Calculated properties

## potassium cobalt oxide (KCoO4) (I41/a, no. 88)
AM05 results
ΔHf: -0.71 eV atom⁻¹

## Ta6AlSi (Pm-3)
DFT (LDA) results
remark: doubtful: it includes the strain energy of another functional's geometry
ΔHf: -0.17 eV atom⁻¹

## TiSn2S5Se (P3m1)
DFT (LDA) results
ΔHf: -0.79 eV atom⁻¹

## vanadium niobium nitride (VNbN) (P3m1, no. 156)
MACE-MPA-0 (machine-learned potential) results
ΔHf: -0.84 eV atom⁻¹

## indium gold antimonide (InAuSb2) (P-4m2, no. 115)
PET-MAD-S 1.6 (machine-learned potential) results
remark: doubtful: it relaxed to a cell whose proportions differ from the given one's by over 8%
ΔHf: 0.03 eV atom⁻¹

## Si3GeN4SeO (P1), P1 order with 42% unlike pairs
RPBE results
remark: doubtful: it includes the strain energy of another functional's geometry
ΔHf: -0.81 eV atom⁻¹

## cadmium hafnium antimonide (CdHfSb2) (P3m1, no. 156)
MACE-MPA-0 (machine-learned potential) results
ΔHf: -0.01 eV atom⁻¹

## LiSb2NbO6 (P4mm, no. 99)
r²SCAN+rVV10 results
remark: doubtful: it includes the strain energy of another functional's geometry
ΔHf: -1.79 eV atom⁻¹

## V6CN2 (P312, no. 149)
vdW-DF-cx results
remark: doubtful: it includes the strain energy of another functional's geometry
ΔHf: -1.06 eV atom⁻¹

## hafnium niobium oxide (Hf3NbO8) (Pmm2, no. 25)
SevenNet-0 (machine-learned potential) results
ΔHf: -3.21 eV atom⁻¹

## SnZnO2 (R3m)
r²SCAN+D3(BJ) results
remark: doubtful: it includes the strain energy of another functional's geometry
ΔHf: -1.27 eV atom⁻¹

## manganese telluride (Mn2Te3) (R-3, no. 148)
PET-OMat-S (machine-learned potential) results
ΔHf: -0.20 eV atom⁻¹